Computed values

formation of Al(CH3)2* and Cl* from Al(CH3)2Cl* on the Al/Ni-terminated NiAl(110) slab with CH2CHCH2 preadsorbed at a surface density of 3.2 nm⁻², 0.94 nm² cell by RPBE//rev-vdW-DF2 (remark: the saddle has no imaginary mode on a rigid slab; the reactant is unbound in this method, so this means little) → transition-state energy relative to the adsorbed reactant 0.69 eV
bare Cu(100), ordered monolayer of the thiol C11H25NS (R-SH → RS* + ½ H2, R = 11-aminoundecyl), 5.26 molecules per nm², 2 per cell by optB88-vdW on rev-vdW-DF2 geometries (remark: this kind of calculation missed its lab check; without the metal adatoms that real thiolates bind; such changes were mostly too negative; noisy by about 0.05 eV) → work function shift ΔΦ on coating -2.36 eV
RuO4 on clean GaN(10-10), coverage 1.01 per nm², intact by r2SCAN+rVV10 (remark: the gap nearly closes, so it's sensitive to the cell and method; at best metastable, as a reacted form is lower in r2SCAN+rVV10) → net QTAIM charge of the adsorbate -0.55 e, change in vacuum level on adsorption 0.46 eV
reaction MoH2Cp2* + H* → MoHCp2* + H2* on Mo(110) by rev-vdW-DF2 (remark: this method missed its lab check; an adsorbate's ring lies on the surface, and has nearly left its metal; the barrier may be far too high, as the path may not begin at the reactant's lowest pose; probably too high; only an estimate, as no saddle converged) → activation barrier from reactants adsorbed at infinite separation 2.99 eV
Y/V co-doped orthorhombic Pbcn HfO2 with 6.25% Y and 6.25% V on the cation sites, stress-free, one quasi-random Hf28Y2V2O64 cell by r2SCAN+rVV10 → average volume per cation 36.26 Å^3
Al2O3 on (0001)-oriented SiC (4H polytype), O atom (bonded to 3 Al at 1.74 to 1.92 Å; 2.2 Å from the defect's centre; 5.0 Å into the amorphous Al2O3 from the interface at the Si face (0001) of 4H-SiC) at an O vacancy (charge +2; 5.3 Å into the amorphous Al2O3 from the interface at the C face (000-1) of 4H-SiC) in a stack by r2SCAN ΔSCF on HSE06 geometries (remark: atoms' shifts narrowly missed their lab check; one small model of the interface; includes a wider rearrangement of the stack; not converged with the cell's size) → XPS binding-energy shift of O 1s from the same atom's defect-free value 0.86 eV
MoOCl2(ads) on Mo3Si(110) with Si termination and a precoverage of 17.7 Si/nm², 1.35 nm² cell by optB88-vdW//rev-vdW-DF2 (remark: the same calculation in rev-vdW-DF2 missed its lab check on clean surfaces; an adsorbed state may be short-lived; the search may have missed a lower arrangement of the layer) → ΔΔE_ads vs. clean surface (positive = weaker binding) 0.38 eV
alpha-Al2O3 [R-3c], carbon-on-aluminum substitution adjacent to a zinc-on-aluminum substitution, charge -1, spin 1/2, about C1 symmetry, nucleus: C with 3 O at 1.36 to 1.40 Å, part of the defect and with the most spin by HSE06 → isotropic ¹³C hyperfine coupling constant 379 MHz, b(¹³C) (where A∥ = a + 2b) 79.7 MHz, spin-up minus spin-down electron count in the atom's Voronoi cell 0.673 electrons, s contribution to the site's PAW-sphere spin magnetisation 0.062 electrons, Np↑ − Np↓ in the atom's PAW sphere 0.395 electrons
rutile TiO2 [P42/mnm], Cu on Ti's site, net spin 3 μB at charge 0 and 2 μB at charge -1 by DD-r2SCAN (remark: the same atoms are lower as another defect; depends on the cell's size; the host also self-traps holes; such values missed their lab check) → vertical excitation energy from the VBM to the defect level, initial charge state 0 1.65 eV
rhombohedral Pb2ZrTiO6 [R3m], palladium in an interstitial position by G0W0@r2SCAN + r2SCAN relaxation energies (remark: a lower state may be missing; less sure for a partly filled d or f shell; the host's gap is unsure; not converged with the cell's size; not checked against measurements) → charge-state transition level (2+/4+) referenced to the VBM 0.92 eV
surface reaction HCOOH* → HCO* + OH* on Rh(211) precovered with 1.7 (Cp)/nm², 1.78 nm² cell by optB88-vdW//rev-vdW-DF2 (remark: not checked against measurements; the search may have missed a lower arrangement of the layer) → reaction energy at infinite separation of the adsorbed species -0.54 eV
reaction Zr(MeCp)2(CH3)* → Zr(MeCp)(CH3)* + (MeCp)* on Si-terminated ZrSi2(021) (axes c < a < b) by rev-vdW-DF2 (remark: DFT didn't follow the whole path; further bonds break past the saddle) → length of the breaking Zr-C bond in the transition state 3.70 Å, TS imaginary mode frequency with a frozen slab (absolute value) 38 cm^-1, Q_ads^TS (Bader, net) -0.33 e, ZPE difference between transition state and initial state -0.09 eV
amorphous In-Ga-Zn-O (In:Ga:Zn = 3:1:1), O atom (neighbours Ga at 1.83 Å (which has 4 O), Zn at 1.96 Å (3 O), In at 2.09 Å (5 O); 2.73 Å from the defect) at interstitial H (charge -1; as H on metal; nearest metals Zn at 1.6 Å, In at 1.9 Å, In at 3.0 Å, In at 3.4 Å and In at 3.5 Å) by LAK ΔSCF on r2SCAN geometries (remark: not checked against measurements; a learned potential made the glass; usually not the lowest form at this charge; without the cell's charged background, about 0.2 eV higher per unit of positive charge) → O 1s chemical shift in binding energy, referenced to the average of all O sites in the defect-free film -0.31 eV
(-111)-oriented monoclinic ZrO2 after surface hydroxylation (4.5 × 10¹⁴ OH/cm² in bridging sites), surface Zr atom (bonded to 6 O, and to O of the adsorbate; 1.5 Å below the adsorbate-free surface's top heavy atom) beside intact adsorbed EtCOOH, coverage 0.75 per nm² by PBEsol ΔSCF on r2SCAN+rVV10 geometries (remark: its lab check passed, but had no case like this; its calibration, in a metal, may not carry over; at best metastable, as a reacted form is lower; a bond of the surface opens; less sure for a transition metal in a compound) → binding energy Eb of the zirconium 3d5/2 level with respect to the vacuum level of the surface without adsorbates (calibrated to one measured line) 185.89 eV
amorphous In-Ga-Zn-O (In:Ga:Zn = 1:2:1), O atom (bonded to 3 Ga and 1 Zn; 3.17 Å from the defect) at an O vacancy (charge +2; the missing O was bonded to 1 In and 2 Ga; nearest metals In at 2.4 Å, Ga at 2.4 Å, Zn at 2.7 Å, Zn at 2.8 Å and Zn at 3.0 Å) by r2SCAN (remark: such values missed their lab check; a learned potential made the glass; the sign means little, as η is near 1) → ¹⁷O quadrupole coupling constant (C_Q) -1.61 MHz, ηQ 0.96
clean bixbyite In2O3(111) surface, N atom (bonded to 2 C and Hf; one of 2 alike) of intact adsorbed Hf(NMe2)4, coverage 0.56 per nm² by PBEsol ΔSCF on r2SCAN+rVV10 geometries (remark: not checked against measurements) → core-level shift (CLS) of N 1s referenced to the N atom with 2 C and one Hf as nearest neighbors in an isolated Hf(NMe2)4 molecule -0.02 eV
reaction Al(CH2CHCH2)(N(CH3)2)* → Al(N(CH3)2)* + CH2CHCH2* on Al-terminated Ni2Al3(10-11) by r2SCAN+rVV10//rev-vdW-DF2 (remark: this method puts whole depositions too far uphill) → reaction energy at infinite separation of the adsorbed species 0.15 eV
cubic diamond (C), argon in an interstitial position, neutral by r2SCAN + T-matrix (remark: not checked against measurements) → lowest-lying phonon scattering resonance frequency, phase-shift derived, sharp or broad 8.1 THz
amorphous In-Ga-Zn oxide (In:Ga:Zn = 5:1:6), In atom (neighbours O at 2.10, 2.13, 2.17, 2.20 and 2.22 Å; nearest metal Zn at 2.99 Å; 2.16 Å from the defect) at an O vacancy with one H 2.7 Å away (charge 0; as H on metal; the missing O was bonded to 1 In and 3 Zn; the metals nearest to the vacant site are Zn at 1.9 Å, Zn at 2.0 Å, In at 2.2 Å, Zn at 2.2 Å and Zn at 3.1 Å) by HSE06 on r2SCAN geometries (remark: not checked against measurements; a learned potential made the glass; it may ionize in a larger cell; this method's Ga and In couplings were 30 to 70% too small in two measured radicals; the isotropic part lacks core polarization; this form is never the stable one in HSE06) → isotropic hyperfine parameter a for In-115 163 MHz, weakest principal hyperfine coupling to the indium-115 nucleus 156 MHz, ¹¹⁵In hyperfine coupling tensor principal component (intermediate in magnitude) 157 MHz, principal ¹¹⁵In hyperfine coupling constant of greatest magnitude 177 MHz
substitutional P on the Ru site at the Σ5(210)[001] symmetric tilt grain boundary of CsCl-type RuAl, 0.84 solute atoms per nm² by r2SCAN → closest P-Ru approach 2.29 Å, closest P-Al approach 2.58 Å, expansion normal to the boundary relative to the clean boundary -0.02 Å
H2O2(ads) → OOH(ads) + H(ads) on Ir(111) with 1.9 nm⁻² of preadsorbed hexafluoroacetylacetonate, 1.61 nm² cell, hfac: hexafluoroacetylacetonate by harmonic transition-state theory on rev-vdW-DF2 (remark: this method missed its lab check on clean surfaces' barriers; the barrier may be far too high, as the path may not begin at the reactant's lowest pose; any barrier to entering the layer is left out; only an estimate, as no saddle converged; may be too fast, as any rise to the separated fragments isn't counted; a reactant or product has no intact minimum; further bonds break past the saddle) → log10 of the reactive sticking coefficient at 300 °C, neglecting site blocking by the layer -1.2
hydroxyl-terminated monoclinic HfO2(-111) with 2.3 terminal and 2.3 bridged OH per nm², band of the bend of OH bonded to Hf (one mode per cell) at the reacting site before the step O-H* + SiCl4 → O-SiCl3* + HCl, 1.3 nm² cell by r2SCAN+rVV10 (remark: not checked against measurements) → IR intensity per cell with the field normal to the surface 23 km/mol
Ga-Zn-O in the amorphous phase (Ga:Zn at. ratio 1:1), Ga atom (bonded to 4 O at 1.83 to 1.92 Å), defect-free, quenched sample 4 by LAK on r2SCAN geometries (remark: such values missed their lab check; a learned potential made the glass) → C_Q (e²qQ/h) of ⁷¹Ga 13.3 MHz
Nb-N cleavage by aqueous OH⁻ etchant on surface-oxidized Nb nitride (surface cluster model NbO(OH)2-NHNbO(OH)2), 3 further explicit waters, etchant at 1 mol/L, hydrolysis by r2SCAN-D4/SMD//B3LYP-D4 (remark: this method missed its lab check; the change with temperature is unreliable; the metal has fewer neighbors than in many solids, so may react far more easily than its film; the metal may hold too few waters; ωB97M-V's barriers on metals are below measured ones; forms with a further bridge, which can be much lower, were left out) → log10 of the reaction rate per bond in 1/s from the Eyring equation at 80 °C with 1 M etchant 9.2